{"formula": "cubic CLiTl", "sg": "No. 216", "xc": "PET-OMat-S (machine-learned potential)", "remark": "without LO-TO splitting", "highest zone-center phonon frequency [cm⁻¹]": 317}
{"formula": "trigonal BGaInP3", "sg": "No. 156", "xc": "MACE-MPA-0 (machine-learned potential)", "remark": "without LO-TO splitting", "highest zone-center phonon frequency [cm⁻¹]": 593}